Calculated properties

| crystal | space group | case | method | calculated band gap [eV] |
|---|---|---|---|---|
| LaScTa2O8 | P2 | on the lattice of LaYTa2O8 | PBE | 3.8 |